First-principles data

Task: estimate the optB88-vdW result for PtPd3 (P-6m2).
Answer: N(E) within ~0.4 eV of E_F 1.708 states/eV per atom

Task: estimate the WC result for CaMg2AsP (#65) (remark: doubtful).
Answer: directionally averaged hole effective mass (harmonic mean) 0.422 m₀